DFT results

1. the W-terminated WC-type WC(0001) / bcc Mo(110) junction, listed from the bottom up, matched at 14:15 surface cells, strained by up to 1.1%, close-packed rows parallel: r2SCAN meta-GGA (remark: an idealized interface) net Bader charge on the lower WC per unit interface area -0.1 e/nm², areal Bader charge density of the top Mo 0.1 e/nm²